First-principles data

compound  case  theory  remark  ionisation energy [eV]
HfSSe  2D form  DFT-LDA  -  5.93
Bi2Sb2SeTe5  sheet, +3% uniaxial strain along a shortest lattice vector  RPBE  -  5.15
MoSSe  2D form, uniaxial ΔL/L_0 = +2% along the in-plane direction orthogonal to a shortest lattice vector  HSE06 hybrid DFT  doubtful  6.42
Al₄TeSe₂S  2D form, both in-plane lattice constants changed by +3%  DFT (PBE)  doubtful  5.66
InGaSe₂  2D form, using the InGaS₂ cell parameters  DFT (PBE)  doubtful  5.07
BiSb₃S₆  2D form, using the BiSb₃Se₆ cell parameters  DFT (PBEsol)  doubtful  6.00
Hf₃TiSSe₇  2D form  DFT (PBE)  -  5.46
Bi₂Te₃  2D form, both in-plane lattice constants changed by +2%  PBE+D3(BJ)  -  5.52
In₂TeSe  2D form  DFT-LDA  doubtful  5.60
WMoSeS2Te  sheet  HSE06@PBE  doubtful  6.16
WMoO₆  2D form, +1.5% uniaxial strain along the shortest lattice vector, other dimensions fixed  PBEsol+U  doubtful  8.17
MoS2  sheet  DFT (PBE)  -  5.94